Computed values

Rh5CoMo2 (Amm2, no. 38) | r²SCAN (remark: doubtful: it includes the strain energy of another functional's geometry) | energy of mixing from MoCo3 and MoRh3 in the P63/mmc structure: 0.119 meV/atom